DFT results

formula, symmetry, system, theory, ⟨d(C–O)⟩ over 2 O neighbors of the defect C [Å]
alpha-alumina, R-3c, "La substituting for Al neighboring C substituting for Al, C1-symmetric defect with net charge 0", HSE06 at r2SCAN's lattice, 1.332